{"formula": "MgBeSi2P4(103)", "sg": "I-4, #82", "xc": "DFT-r2SCAN", "remark": "may be polar", "surface energy [J/m2]": 1.1}
{"formula": "CoTi2S4", "sg": "P-3m1", "xc": "DFT-r2SCAN", "largest atomic moment [μB]": 1.66, "magnetisation [T]": 0.10, "size of the spin polarisation at Fermi level [%]": 95, "lead of parallel spins over the best other order [meV per magnetic atom]": 31}
{"formula": "GeTe2", "sg": "P21/c", "xc": "r2SCAN+D4", "exfoliation energy [meV/Å²]": 13.7, "exfoliation energy without the dispersion term [meV/Å²]": 5.5}
{"formula": "lithium hexafluorostannate", "sg": "P-31m, #162", "xc": "r2SCAN+rVV10", "remark": "or more", "electrons' least distance to the next band, among the states near their edge [eV]": 5.00, "electrons' distance to the next band at their edge [eV]": 5.00}
{"formula": "MnV2O4", "sg": "Fd-3m, #227", "xc": "SCAN", "formation energy [eV/atom]": -2.5}
{"formula": "hafnium disulphide", "sg": "Fd-3m, #227", "xc": "r2SCAN+D4", "energy of a vacancy of S in a face [eV]": 2.62}
{"formula": "Bi2MgO4", "sg": "R-3m, #166", "xc": "r2SCAN+rVV10", "bulk modulus [GPa]": 64}
{"formula": "Ra2ZnTeO6", "sg": "Fm-3m, #225", "xc": "DFT-r2SCAN", "shear modulus [GPa]": 38, "Young's modulus [GPa]": 104}
{"formula": "La2Pd3Ga2", "sg": "Cmcm, #63", "xc": "DFT-r2SCAN", "density [g/cm³]": 8.24, "energy above competing phases [meV/atom]": 26, "cohesive energy [eV/atom]": 4.56, "states at Fermi level [per eV per atom]": 0.56}
{"formula": "CsNi25Sn5Te10", "sg": "P4/m, #83", "xc": "r2SCAN+rVV10", "shear modulus [GPa]": 17, "Young's modulus [GPa]": 42}
{"formula": "Nb3Mo3Hg", "sg": "P4/nmm, #129", "xc": "DFT-r2SCAN", "shear modulus [GPa]": 46, "Young's modulus [GPa]": 126}
{"formula": "Y2RuIr3(10-17)", "sg": "R-3m, #166", "xc": "DFT-r2SCAN", "surface energy [J/m2]": 2.2}
{"formula": "Sc3Zr4Hg4B12", "sg": "P-3m1, #164", "xc": "DFT-r2SCAN", "volume [Å³/atom]": 13}
{"formula": "Pt8Sb", "sg": "P-3m1", "xc": "DFT-r2SCAN", "shear modulus [GPa]": 43, "Young's modulus [GPa]": 120}
{"formula": "Hf5Pb2H4", "sg": "I4/mmm, #139", "xc": "DFT-r2SCAN", "net magnetic moment [μB/atom]": 0.0}
{"formula": "Ta8Os3Ir5Be3Al3Sn5(0001)", "sg": "R3m, #160", "xc": "DFT-r2SCAN", "remark": "may be polar", "surface energy [J/m2]": 1.9}